transition-state theory on rev-vdW-DF2//r2SCAN+rVV10 gives tris(tert-butoxy)(hydroxy)silane adsorbed on amorphous SiO2 surface bearing 4.1 OH groups per nm² (surface cell area 1.45 nm², p = 10 Pa) (remark: not checked against measurements; one patch of a glass that a learned potential made; the slab has a lower form) a log10 θ_mol,eq (fractional, non-reactive) at 250 °C of -2.6.